DFT results

[DFT (r2SCAN)] Li4O2F3 (P-6m2, No. 187): calculated density = 2.60 g/cc, energy above the convex hull of competing phases = 37 meV atom⁻¹, cohesive energy = 4.03 eV atom⁻¹, DOS at EF = 0.08 per eV per atom
[HSE06+D3] Na6OSe2 (I4/mmm, No. 139): calculated energy band gap = 2.8 eV
[DFT-PBEsol] CuZrSi (I4/mmm, No. 139): phonon contribution to the resistivity at T = 300 K along the best-conducting axis = 12.94 μΩ cm, electrical resistivity anisotropy ratio (max/min) = 1.07, resistivity due to phonon scattering at 77 K, calculated with Ziman's formula = 1.45 μΩ cm, phonon-limited (1/ρ)(dρ/dT) at T = 300 K = 0.39 % per K, electron mean free time in the Drude model at 300 K = 22.0 fs, plasma frequency (PBEsol) = 4.10 eV
[DFT (r2SCAN)] hexagonal SnFe3: calculated density = 8.38 g/cc, energy above the convex hull of competing phases = 64 meV atom⁻¹, cohesive energy = 4.25 eV atom⁻¹, DOS at EF = 0.56 per eV per atom